Computed values

Task: estimate the PBEsol+D3(BJ) result for NaSr2O6I (R-3) (remark: doubtful: the cell is unstable against strain in DFT).
Answer: C11 134.3 GPa, C12 77.26 GPa, C13 54.41 GPa, C33 155.4 GPa and C44 9.20 GPa

Q: What does PET-OMAD-S (machine-learned potential) give for WPtCuZn (F-43m) (remark: doubtful: the cell is unstable against strain in DFT)?
A: The C11 is 204.2 GPa, the C12 is 220.7 GPa and the C44 is 86.44 GPa.

Task: estimate the PBEsol result for tetragonal K₂NaPO₄ (I4̄, No. 82) (remark: doubtful: the cell is unstable against strain in DFT).
Answer: C11 98.71 GPa, C12 14.03 GPa, C13 36.35 GPa, C33 46.65 GPa and C44 -75.93 GPa

Q: What does PET-OMAD-S (machine-learned potential) give for MgCN2 (R-3m)?
A: The C11 is 145.9 GPa, the C12 is 47.12 GPa, the C13 is 63.03 GPa, the C33 is 369.4 GPa and the C44 is -2.93 GPa.